Computed values

According to r²SCAN, Cu$_3$Mo$_2$O$_9$ [P$\bar{1}$] has a rigidity modulus of 25.3 GPa and a Young's modulus of 65 GPa.
According to r2SCAN+rVV10, AlCr$_3$Mn$_2$Se$_8$ [R$\bar{3}$m] has a rigidity modulus of 30 GPa and a Young's modulus of 80 GPa.
According to HSE, Ca$_2$NCl (calcium nitride chloride) [R$\bar{3}$m] has a calculated direct band gap of 3.47 eV.
According to AFQMC on cohesion (with the RPA's size correction), AlCOSc [R$\bar{3}$m] has an AFQMC cohesive energy of 6.358 eV atom⁻¹ and a relative correlation contribution to the cohesive energy of 31 %.
According to r2SCAN+rVV10, Ta2NbTe6 [C2/m] has an average volume per atom of 26.8 Å3/atom.
At the r²SCAN level, Ba$_4$Cu$_6$Nd$_2$O$_{13}$ [Pmmm] shows an enthalpy of formation of -2.06 eV atom⁻¹.
At the r2SCAN+rVV10 level, Cr$_2$MgSe$_4$ [Fd$\bar{3}$m] shows a maximum on-site magnetic moment of 2.94 Bohr magnetons, a J$_s$ of 0.46 T and a lowest energy among non-FM spin configurations, referenced to FM of 14 meV per magnetic atom.
According to r²SCAN, Ca$_3$Ge$_4$Pt$_4$ [Immm] has an enthalpy of formation of -0.84 eV atom⁻¹.
At the r²SCAN level, the (010) surface of Hf7TiO16 [P1] shows a surface energy σ of 1.36 J/m^2.
At the HSE level, Mn$_2$RaSb$_2$ [I4/mmm] shows a calculated direct band gap of 1.27 eV.
According to r2SCAN+U, Sr2VO(PO4)2 [Cc] (remark: the magnetic order is undecided) has a maximum on-site magnetic moment of 0.75 Bohr magnetons, a J$_s$ of 0.07 T and a lowest energy among non-FM spin configurations, referenced to FM of 0.0 meV per magnetic atom.
At the r²SCAN level, the H$_3$LiMg (01$\bar{1}$2) surface [R3c] shows a surface energy σ of 0.73 J/m^2.
According to r2SCAN+DMFT at 600 K, paramagnetic, Rb$_2$Ti$_4$O$_9$ (rubidium tetratitanate) [C2/m] has a largest DMFT instantaneous on-site magnetic moment (z component) of 1.17 Bohr magnetons and a DMFT long-time local moment along one axis in the paramagnetic state, maximum over sites of 0.04 Bohr magnetons.
At the r²SCAN level, LaMnRhSi$_2$ [I$\bar{4}$m2] shows a bulk modulus K of 118 GPa.
At the r²SCAN level, the (102) face of Y$_2$Te$_3$ (yttrium(III) telluride) [Fddd] shows a surface energy σ of 0.48 J/m^2.
According to r2SCAN+U, CoCu$_2$O$_5$Si [C2/m] has a bulk modulus K of 126 GPa.
According to r2SCAN+rVV10, the GaKTe$_2$ (101) surface [I$\bar{4}$2d] has a surface energy σ of 0.34 J/m^2.
According to r²SCAN, O$_7$Sn$_2$Sr$_3$ [Cmcm] has a calculated bandgap of 3.14 eV.
At the r²SCAN level, chalcopyrite BeGeP$_2$ shows a crystal density of 3.40 g cm⁻³, a decomposition energy ΔE$_d$ (compound minus competing phases) of -40 meV atom⁻¹ and a cohesive energy of 3.95 eV atom⁻¹.
Measurements on Sn (Fd-3m) find a cohesive energy of 3.14 eV per atom (α, 0 K). At the the RPA on formation and cohesion (on r2SCAN's orbitals) level, α-tin [Fd$\bar{3}$m] shows a cohesive energy E$_{coh}$ from ACFDT-RPA of 3.34 eV atom⁻¹.
According to r²SCAN, MoNb [Pm$\bar{3}$m] has a TD-DFT reflectivity R at λ = 58.4 nm of 28.7 %, a TD-DFT reflectivity R at λ = 30.4 nm of 6.39 %, a TDDFT absorption depth at 58.4 nm of 7.6 nm and a TDDFT absorption depth at 30.4 nm of 4.9 nm.
According to HSE, AlCa$_3$N$_3$ [P2$_1$/c] has a calculated bandgap of 3.64 eV.
At the r²SCAN level, CoV [I4$_1$/amd] shows a maximum on-site magnetic moment of 1.16 Bohr magnetons, a J$_s$ of 0.00 T, a spin polarization ratio at the Fermi energy (absolute value) of 0.00 % and a lowest energy among non-FM spin configurations, referenced to FM of -21 meV per magnetic atom.
In experiments on MnSn2 (I4/mcm), the ordered moment is 2.3 μB (tetragonal, for Mn, neutron diffraction). According to r²SCAN, MnSn$_2$ (manganese distannide) [I4/mcm] has a maximum on-site magnetic moment of 3.60 Bohr magnetons, a J$_s$ of 0.00 T, a spin polarization ratio at the Fermi energy (absolute value) of 0.00 % and a lowest energy among non-FM spin configurations, referenced to FM of -74 meV per magnetic atom.
At the r²SCAN level, the (110) surface of La8Ge5Te [I-4] shows a surface energy σ of 0.86 J/m^2.
At the HSE level, corundum iridium(III) oxide shows a calculated bandgap of 2.62 eV.
According to r²SCAN, the C$_4$Ti$_3$W (01$\bar{1}$8) surface [R$\bar{3}$m] has a surface energy σ of 1.60 J/m^2.
According to r2SCAN+rVV10, the C$_2$CaO$_6$Sr (112) surface [Pmc2$_1$] has a surface energy σ of 0.75 J/m^2.
According to r²SCAN, CrV$_8$ [I4/mmm] has a bulk modulus K of 158 GPa.
At the PBEsol+DMFT at 600 K with a fixed double counting, paramagnetic level, CaMn4Al8 [I4/mmm] shows an E$_g$ (DMFT, paramagnetic) of 0.0 eV, a largest DMFT instantaneous on-site magnetic moment (z component) of 2.77 Bohr magnetons and a DMFT long-time local moment along one axis in the paramagnetic state, maximum over sites of 2.21 Bohr magnetons.
At the an optimally tuned hybrid (PBE-based, with a spin-orbit correction) level, O$_4$PbZr [I4$_1$/a] shows a calculated E$_g$^dir − E$_g$ (optimally tuned hybrid) of 0.00 eV.
According to r2SCAN+rVV10, harmonic, V3Te [Pm-3n] has a frequency of the lowest-lying optic mode at the Brillouin-zone centre (r²SCAN, imaginary taken as negative) of 121 cm^-1, a r2SCAN maximum zone-center phonon frequency without the nonanalytic correction of 290 cm^-1, a lowest cell-doubling phonon frequency (r2SCAN, negative if imaginary) of 85 cm^-1, a phonon ω$_{min}$ (r2SCAN, negative if imaginary, else 0) of 0 cm^-1, a maximum phonon wavenumber at the r2SCAN level of 299 cm^-1 and an average phonon frequency ⟨ω⟩ calculated with r2SCAN of 224 cm^-1.